First-principles data

ωB97X-D3(BJ) gives gaseous MoO2Cl(NEt2)⁺ (doublet, cation of: chloro(diethylamido)dioxomolybdenum) (remark: the ion is at best metastable) a θ_min(N–Mo–O) of 103 deg, a largest N–Mo–O bond angle of 107 deg and a θ(O–Mo–O) of 107 deg.